DFT results

Bi1 Cl6 Cs2 Li1 (#123) | PET-OMat-S (machine-learned potential) | B_0 17 GPa